{"formula": "cubic WSe3 (tungsten selenide)", "sg": "Pm-3m", "case": "+0.8% (001) biaxial strain", "xc": "r2SCAN+SOC", "average in-plane normal stress (+ tensile, − compressive) [GPa]": 1.245}
{"formula": "Pd2AgAu", "sg": "P2/m", "xc": "r2SCAN", "remark": "without LO-TO splitting", "highest phonon wavenumber at q = 0 (without LO–TO splitting) [cm^-1]": 197}